We ran RPBE on Mo bulk self-diffusion (remark: the same calculation in r2SCAN missed its lab check) and found that its migration barrier of the Mo self-interstitial is 0.03 eV.